Simulation summary

r2SCAN+D3(BJ) gives VNbSc2Si2 in P-4m2, No. 115 a density of states within about 0.4 eV of the Fermi level of 0.598 states/eV per atom, a spin polarisation near the Fermi level of 8.25 % and an energy of mixing from ScNbSi and ScVSi in the P4/nmm structure of -3.365 meV/atom.

WC gives Zn5MgTe6 in P-31m, No. 162 a density of states within about 0.4 eV of the Fermi level of 0.356 states/eV per atom.

hybrid DFT (HSE06) gives CuAuTiHf in P4mm, No. 99 a density of states within about 0.4 eV of the Fermi level of 0.421 states/eV per atom.

r2SCAN+D3(BJ) predicts that In2Cd3MgCa6 in I4mm, No. 107 has a density of states within about 0.4 eV of the Fermi level of 0.552 states/eV per atom.

DFT (LDA) gives Ag2YbSi2 in Fmmm, No. 69 a density of states within about 0.4 eV of the Fermi level of 2.040 states/eV per atom.

r2SCAN+D3(BJ) gives Hf4Si2AsPTe4 in I-42m, No. 121 a density of states within about 0.4 eV of the Fermi level of 0.219 states/eV per atom, a highest zone-centre vibration of the computed cell of 368.4 cm⁻¹ and an energy of mixing from Hf2SiAsTe2 and Hf2SiPTe2 in the P-4m2 structure of 1.225 meV/atom.

BEEF-vdW predicts that RhBaSiGe2 in Fmm2, No. 42 has a density of states within about 0.4 eV of the Fermi level of 0.454 states/eV per atom and an energy of mixing from BaRhGe3 and BaRhSi3 in the I4mm structure of 18.32 meV/atom.

mBEEF gives pyrite-type PtSb2 in Pa-3 (-1.5% biaxial strain in the (001) plane) a density of states within about 0.4 eV of the Fermi level of 0.138 states/eV per atom, an energy relative to the unstrained cell of 9.198 meV/atom and a mean in-plane stress, positive in tension of -4.591 GPa.

rMS-RPBEl gives GaZn2Hf in F222, No. 22 a density of states within about 0.4 eV of the Fermi level of 0.638 states/eV per atom.

DFT (r2SCAN) predicts that Y2GeS in R-3m has a density of states within about 0.4 eV of the Fermi level of 0.241 states/eV per atom and a highest zone-centre vibration of the computed cell of 243.8 cm⁻¹.

DFT-PBEsol predicts that Ga2Al4N3As3 in Cm (+1.6% uniaxial strain along [100]) has a density of states within about 0.4 eV of the Fermi level of 0.098 states/eV per atom, an energy relative to the unstrained cell of 1.142 meV/atom and a uniaxial stress, positive in tension of 1.189 GPa.

OFR2 predicts that Ti3CoIr2Al6 in Cmmm (at 20 GPa) has a density of states within about 0.4 eV of the Fermi level of 0.579 states/eV per atom.